Calculated properties

1. CoNiAl₂ (space group No. 4): PBEsol average DOS within approximately ±0.2 eV of the Fermi level 0.776 states/eV per atom